[r2SCAN meta-GGA] Mo₃TaC₂N₂ (space group R3̄m): formation energy from the elements = -0.25 eV atom⁻¹
[HSE06 hybrid DFT] ZnScPdNi (space group F-43m): formation energy from the elements = -0.65 eV atom⁻¹
[MACE-MPA-0 (machine-learned potential)] AsSeO (space group I4/mmm): formation energy from the elements = -0.37 eV atom⁻¹
[DFT-LDA] W₃VS₃Se₅ (space group P3m1) (remark: doubtful: it includes the strain energy of another functional's geometry): formation energy from the elements = -0.73 eV atom⁻¹
[DFT-LDA] NiPd₃InBi (space group P3m1) (remark: doubtful: it includes the strain energy of another functional's geometry): formation energy from the elements = -0.13 eV atom⁻¹
[PET-MAD-S 1.6+D3(BJ) (machine-learned potential)] C₂H₄As₄ (space group Cc): formation energy from the elements = 0.10 eV atom⁻¹
[RPA@r2SCAN] Li₃CrO₃H₃ (space group R3) (remark: doubtful: it includes the strain energy of another functional's geometry): formation energy from the elements = -1.12 eV atom⁻¹
[r2SCAN meta-GGA] HgIn₄As₄Te (space group R3m): formation energy from the elements = -0.34 eV atom⁻¹